Simulation summary

Calculations on CoNi$_{3}$Si$_{4}$ (P2$_{1}$/m, monoclinic) with r²SCAN-L yield a mass per unit volume of 6.01 g/cm³ and a D(E$_{F}$) of 0.28 per eV per atom.